compound  symmetry  functional  mean atomic volume [Å^3/atom]
In<sub>2</sub>V<sub>2</sub>Te<sub>5</sub>  R-3m, #166  r²SCAN+rVV10  30.6
ScRh<sub>3</sub>O<sub>6</sub>  Pca2<sub>1</sub>, #29  DFT-r2SCAN  10.6
Na<sub>2</sub>OsF<sub>7</sub>  P2<sub>1</sub>/c, #14  DFT-r2SCAN  15.2
ScAs<sub>3</sub>S<sub>6</sub>  P2<sub>1</sub>, #4  r²SCAN+rVV10  24.3
Ta<sub>2</sub>Zn<sub>4</sub>N  I4<sub>1</sub>22, #98  DFT-r2SCAN  13.6
Nb3C  C2/m  DFT-r2SCAN  15.3
NaHg<sub>4</sub>SbTe<sub>3</sub>  R3, #146  r²SCAN+rVV10  31.9
Ge<sub>3</sub>O<sub>5</sub>  Pmn2<sub>1</sub>, #31  DFT-r2SCAN  11.1
SrFeCuAs<sub>2</sub>  P3m1, #156  DFT-r2SCAN  21.0
(O<sub>2</sub>)Al<sub>2</sub>F<sub>8</sub>  P2<sub>1</sub>, #4  r²SCAN+rVV10  11.3
CoPd7Si4  P-6  DFT-r2SCAN  13.9
HfFe<sub>3</sub>Ag<sub>2</sub>As<sub>4</sub>  P4/nmm, #129  r²SCAN+rVV10  16.1
Y4B  Cmcm  DFT-r2SCAN  27.4
Mg3SbP  R3c  DFT-r2SCAN  23.4
LaMg2GaO5  P1  DFT-r2SCAN  11.1
ZnSi<sub>2</sub>O<sub>5</sub>  P2<sub>1</sub>/c, #14  DFT-r2SCAN  13.3